Simulation summary

formula & space group & theory & remark & calculated VBM–CBM gap [eV] & experiment \\
\hline
yttrium rhodium aluminum germanide Y3RhAl3Ge2 & P-62m, no. 189 & DFT-r2SCAN & - & 0.00 & - \\
NiAs-type BaO & P6_3/mmc, no. 194 & GW (G₀W₀@r2SCAN) & - & 4.13 & BaO (NaCl structure, Fm-3m): band gap = 3.98 eV (2 K, direct, at X) \\
ErPaMoO6 & P42nm & DFT-HSE06 & 4f levels left out & 1.80 & - \\
indium niobium vanadium chloride In2Nb6VCl18 & R-3, no. 148 & DFT-HSE06 & - & 1.15 & - \\
cesium strontium vanadium fluoride CsSrVF6 & Imma, no. 74 & DFT-HSE06 & - & 3.84 & - \\
BaPtSbO6 & P312 & DFT-HSE06 & - & 1.09 & - \\
gadolinium beryllium arsenide GdBe3As3 & R-3, no. 148 & DFT-HSE06 & - & 0.62 & - \\
Fe3B7O13Cl & R3c, no. 161 & DFT-HSE06 & - & 4.13 & - \\